Calculated properties

With DFT (r2SCAN), we obtain for BaZn2Ga2 (P4/nmm, tetragonal) a field gradient Vzz (Ba) of 3.41 ×10²¹ V/m², a field gradient's asymmetry (Ba) of 0.00, a quadrupole coupling size (Ba) of 19.4 MHz and a highest NQR line (Ba) of 9.72 MHz. Calculations on Zr2Mo3Cr (R-3m, rhombohedral) with DFT (r2SCAN) yield a log moment slope with log volume of 2.54 and a hydrostatic bulk modulus of 169 GPa.